Rh(CH₂CHCH₂)(CO)₂* → Rh(CH₂CHCH₂)(CO)* + CO* on CH₂CHCH₂-precovered Rh(111) (2.0 CH₂CHCH₂/nm²), 1.01 nm² cell by harmonic transition-state theory on RPBE//rev-vdW-DF2 (remark: no saddle, as the path falls straight to the products; may be too fast, as any rise to the separated fragments isn't counted) => log10 of the forward rate constant in s⁻¹ (200 °C) 12.6, log10 of the forward rate constant in s⁻¹ (300 °C) 12.5, log10 of the forward rate constant in s⁻¹ (400 °C) 12.5, log10 of the reaction probability per collision from the gas (300 °C, if the layer doesn't block it) 0.0
OH_ads → H_ads + O_ads on O-precovered Ir(211), with 9.1 × 10^14 O atoms/cm² already on the surface, 1.09 nm² cell by harmonic transition-state theory on r2SCAN+rVV10//rev-vdW-DF2 (remark: the same calculation in rev-vdW-DF2 missed its lab check on clean surfaces' barriers; the layer rearranges into a higher form than its reference, and a lower one may exist; the layer has a lower arrangement that the search missed; the search may have missed a lower arrangement of the layer) => log10 of the forward rate constant in s⁻¹ (200 °C) -0.2, log10 of the forward rate constant in s⁻¹ (300 °C) 2.1, log10 of the forward rate constant in s⁻¹ (400 °C) 3.8